Relaxed structures from a DFT study of F on C's site next to Ga on Si's site in SiC (P63mc)

They can include metastable forms and reference structures, such as a clean host or a free molecule. Learned potentials proposed many of the starting structures, and made any amorphous part.

A periodic cell (C79FGaSi79), relaxed in r2SCAN:
160
Lattice="-6.1558 10.6621 0 7.6947 -2.6655 -10.0771 -12.3115 -5.3311 0" pbc="T T T"
Si -4.617 -2.667 -10.06
Si -1.535 2.665 -10.054
Si -1.52 -2.679 -10.043
Si -6.152 -0.008 -10.049
Si -3.064 -0.009 -10.02
Si 0.021 -0.011 -10.041
Si -4.606 2.662 -10.047
C -6.17 -5.311 -8.221
C -3.066 -5.32 -8.217
C -7.705 -2.657 -8.194
C -4.621 -2.662 -8.176
C -1.531 -2.67 -8.163
C 1.534 -2.667 -8.19
C 4.598 -2.659 -8.221
C -9.239 0.001 -8.197
C -6.165 -0.003 -8.164
C 0.008 -0.006 -8.162
C 3.075 0.002 -8.192
C -10.782 2.673 -8.206
C -7.693 2.666 -8.198
C -4.617 2.672 -8.162
C -1.541 2.669 -8.168
C 1.534 2.667 -8.189
C -6.154 5.329 -8.187
C -3.078 5.327 -8.19
C -0.006 5.316 -8.219
C -3.071 -0.003 -8.141
Si -4.622 -6.174 -7.634
Si -3.08 -3.554 -7.551
Si -6.166 -3.538 -7.566
Si -7.704 -0.885 -7.55
Si 4.614 -0.884 -7.575
Si -9.228 1.776 -7.592
Si 3.074 1.78 -7.56
Si -7.696 4.443 -7.565
Si -1.54 4.445 -7.551
Si 1.533 4.445 -7.566
Si -3.089 7.104 -7.571
Si -0.04 7.091 -7.635
Si 0.001 -3.56 -7.548
Si -4.619 -0.888 -7.538
Si -1.534 -0.893 -7.531
Si 1.543 -0.893 -7.548
Si -6.158 1.777 -7.548
Si -3.078 1.779 -7.535
Si -0.001 1.777 -7.547
Si -4.617 4.444 -7.547
C -12.368 1.764 -5.77
C -10.789 4.5 -5.769
C -7.701 -6.214 -5.679
C -3.086 -3.568 -5.652
C -9.24 -3.548 -5.665
C -6.17 -3.529 -5.682
C -10.778 -0.878 -5.667
C -7.711 -0.872 -5.657
C 1.537 -0.891 -5.657
C -9.262 1.796 -5.674
C -6.169 1.779 -5.653
C -0.002 1.78 -5.655
C -7.703 4.439 -5.667
C -4.62 4.443 -5.656
C -1.532 4.457 -5.651
C -6.164 7.101 -5.658
C -3.101 7.104 -5.686
C -4.619 -0.887 -5.649
C -1.539 -0.896 -5.644
C -3.077 1.783 -5.645
Si -10.845 2.709 -5.41
Si -6.173 -5.299 -5.064
Si -1.574 7.996 -5.066
Si -10.775 -2.658 -5.038
Si -7.704 -2.652 -5.04
Si -4.622 -2.667 -5.035
Si -1.547 -2.678 -5.032
Si -12.301 0.028 -5.04
Si -9.249 0.011 -5.032
Si -6.159 0 -5.032
Si -3.076 0.002 -5.03
Si 0 -0.001 -5.034
Si 3.074 0.004 -5.041
Si -7.705 2.672 -5.03
Si -4.621 2.667 -5.032
Si -1.535 2.678 -5.032
Si -9.249 5.306 -5.041
Si -6.16 5.326 -5.036
Si -3.08 5.336 -5.036
Si -4.629 7.992 -5.041
F -11.184 2.897 -3.809
C -9.238 -5.327 -3.153
C -10.769 -2.651 -3.151
C -7.701 -2.644 -3.153
C -13.96 2.618 -3.205
C -12.32 5.444 -3.203
C -4.652 7.989 -3.155
C -4.604 -2.67 -3.148
C -9.204 0 -3.147
C -6.136 -0.013 -3.147
C -3.065 0.006 -3.146
C -0.003 -0.003 -3.149
C -12.248 0.096 -3.139
C -7.667 2.639 -3.142
C -4.609 2.66 -3.147
C -1.519 2.695 -3.147
C -9.28 5.225 -3.141
C -6.164 5.315 -3.149
C -3.079 5.323 -3.15
C -7.716 7.964 -3.147
Si -10.774 -4.438 -2.526
Si -7.698 -4.412 -2.533
Si -9.227 -1.769 -2.519
Si -6.145 -1.786 -2.519
Si -3.078 -1.78 -2.523
Si -12.285 -1.726 -2.523
Si -13.851 0.904 -2.523
Si -7.662 0.869 -2.512
Si -4.606 0.886 -2.521
Si -1.528 0.904 -2.524
Si -15.427 3.541 -2.536
Si -6.145 3.544 -2.513
Si -3.075 3.557 -2.524
Si -10.78 6.206 -2.521
Si -7.723 6.168 -2.522
Si -4.624 6.213 -2.523
Si -6.177 8.871 -2.525
Si -10.641 0.937 -2.397
Si -9.203 3.416 -2.395
Ga -12.519 3.671 -2.434
C -10.768 -4.44 -0.633
C -12.304 -1.766 -0.631
C -9.219 -1.776 -0.627
C -6.149 -1.783 -0.623
C -13.845 0.891 -0.621
C -7.688 0.884 -0.614
C -4.618 0.89 -0.631
C -1.538 0.895 -0.634
C -15.384 3.549 -0.631
C -6.151 3.548 -0.619
C -3.081 3.56 -0.633
C -13.839 6.213 -0.629
C -10.768 6.208 -0.62
C -7.699 6.204 -0.631
C -4.621 6.218 -0.628
C -9.234 8.882 -0.631
C -6.159 8.882 -0.632
C -10.754 0.869 -0.54
C -12.29 3.539 -0.503
C -9.206 3.548 -0.536
Si -10.762 -2.657 -0.02
Si -7.686 -2.673 -0.001
Si -6.151 -0.005 0
Si -3.083 0.003 -0.023
Si 0.001 0.002 -0.023
Si -4.613 2.665 -0.003
Si -1.542 2.677 -0.025
Si -15.383 5.329 -0.014
Si -6.158 5.326 -0.002
Si -3.079 5.336 -0.006
Si -10.769 7.987 -0.003
Si -7.698 7.983 -0.023
Si -4.617 7.995 -0.011
